DFT results

double perovskite NaLa2IrO6; r2SCAN; formation energy: -2.51 eV per atom
SrIn2As2 (space group P63/mmc); r²SCANh; formation energy: -0.83 eV per atom
CsC2N3 (space group P6_3/m, no. 176); r2SCAN; formation energy: -0.24 eV per atom
PbVTeO6 (space group P-31c, no. 163); r2SCAN; formation energy: -1.70 eV per atom